Computed values

Ce-alloyed polar Pca2₁ Hf0.5Zr0.5O2 with Ce on 12.5% of cation sites ((001) epitaxial film, biaxial strain of 0%, alloy modelled by one Hf14Zr14Ce4O64 SQS, spatially uniform switching where the spacer layers turn polar and the polar layers turn into spacers) was studied in r²SCAN (remark: the same calculation in r2SCAN+rVV10 missed its lab check; real films switch at far lower fields), where its intrinsic coercive field for forward switching, from the steepest slope of the energy path equals 10.2 MV/cm and its intrinsic coercive field for backward switching, from the steepest slope of the energy path equals 8.7 MV/cm.